Simulation summary

(CH₃)₃CNH₂(ads) → CH₃C(CH₂)(CH₃)NH₂(ads) + H(ads) on Ru(0001) at a CH₂CHCH₂ precoverage of 2.9 nm⁻², slab cell with a surface area of 1.02 nm² | rev-vdW-DF2 (remark: this method missed its lab check on clean surfaces' barriers; any barrier to entering the layer is left out) | transition-state energy referenced to the vapor-phase reactant -0.29 eV